Computed values

HfGeSi₂O₈ (#71)
functional: DFT-PBEsol
electron effective mass: 0.36 m_e

Ba2ZrTiO6 (P4/mmm)
functional: DFT-PBE
electron effective mass: 0.63 m_e

SnCSi₂O₈ (#44), under an applied pressure of 5 GPa
functional: DFT-PBEsol
electron effective mass: 0.40 m_e

Sr2HfTiO6 (Pmm2)
functional: DFT-PBE
electron effective mass: 1.31 m_e

SnGe₂SiO₈ (#12)
functional: DFT-PBEsol
electron effective mass: 0.26 m_e

Ba₂TiPbO₆ (#38), +1.5% equibiaxial strain in (001)
functional: DFT-PBE
electron effective mass: 0.73 m_e

orthorhombic magnesium silicon nitride (#33), at the lattice parameters of MnSiN₂
functional: DFT-r2SCAN
electron effective mass: 0.36 m_e

cubic potassium hexachlorostannate(IV)
functional: DFT (LDA)
electron effective mass: 0.33 m_e